## Co2GaAl (Fm-3m, No. 225), (100) slab, outermost layer 2 Co, subsurface GaAl
r2SCAN results
work function: 4.21 eV

## Y6S5 (C2/m), (001) surface, ending in 3 Y over 3 S
r2SCAN results
work function: 3.82 eV